First-principles data

When In on the Al site (In_Al) (site 2 of 3) in Hf8Al3Ge [P422] (1/6 substitution) is calculated with PBE (remark: doubtful: it includes the strain energy of another functional's geometry), the substitutional energy is 0.9 eV.

We ran PBE on the (100) surface of TaNbO5 [Pmn21] (7.7 Å film) and found that its conduction band minimum below the vacuum level is 4.0 eV.

When the (010) surface of W2Si3Ge [Amm2] (4.6 Å film) is calculated with PBEsol, the workfunction is 4.7 eV.

We ran LDA on BaSrHf2O6 [Imm2] and found that its formation enthalpy is -3.9 eV/atom.

We ran HSE06@PBE on a (110) film of BaTe (about 10 Å thick, with Ca for the outermost Ba) and found that its ionization potential (IP) is 5.1 eV.

When the (11-20) facet of NaYAsBr [R3m] (4.1 Å thin film) is calculated with HSE06@PBE, the ionization potential (IP) is 4.7 eV.

We ran PBEsol on the (10-10) surface of Ti2CO [R-3m] (5.2 Å film) and found that its electronic DOS in a window of about ±0.2 eV centered on the Fermi energy is 0.611 states/eV per atom.

When the (001) facet of rock-salt AgCl (13.6 Å thin film) is calculated with r2SCAN, the specific surface energy is 0.2 J/m^2.

We ran r2SCAN+rVV10 on the (001) surface of IrCoSi2 [P21] (4.6 Å film) and found that its workfunction is 4.8 eV.

We ran PBE0@PBE on the (110) facet of Pb3Se2Te [I4/mmm] (6.2 Å thin film) and found that its ionization potential (IP) is 4.9 eV.

When a 2D sheet of alpha-GeSe [Pnma] (3-layer-thick film) is calculated with LDA (remark: doubtful), the cleavage energy E_cl is 0.4 J/m^2.

We ran LAK on a neutral Na vacancy in NaFeAs [P4/nmm] (24-atom cell) and found that its electronic DOS in a window of about ±0.4 eV centered on the Fermi energy is 0.537 states/eV per atom, its electron spin polarization in an energy window around E_F is -22.74 % and its largest single-site spin moment (m_max) is 2.970 μB.

We ran PBE on FePtPdNi [Pmmm] and found that its electronic DOS in a window of about ±0.4 eV centered on the Fermi energy is 0.897 states/eV per atom, its electron spin polarization in an energy window around E_F is -50.39 % and its largest single-site spin moment (m_max) is 3.078 μB.

We ran PBE on the (11-20) surface of Cd2SSe [R-3m] (4.0 Å film) and found that its mean distance to the closest neighbouring atom is 2.531 Å, its film thickness (nucleus to nucleus) is 2.520 Å and its shortest nearest-neighbor distance is 2.504 Å.

We ran GFN1-xTB (tight binding) on Ge3Si11 [Imm2] and found that its Hill shear modulus is 43.40 GPa, its Hill Young's modulus E_H is 110.6 GPa, its ν_VRH is 0.274 and its estimated Vickers hardness (empirical correlation) is 6.553 GPa.

When a neutral Hg-on-Zn antisite (site 2 of 3) in HgZnS2 [P3m1] (36-atom cell, from the pure elements) is calculated with PBEsol (remark: doubtful: it includes the strain energy of another functional's geometry), the formation enthalpy is 0.9 eV.